Task: estimate the HSE06 result for Pd substituting for Pt in Ba6PtAs2 (P-1) (1 in 4).
Answer: substitutional energy 0.56 eV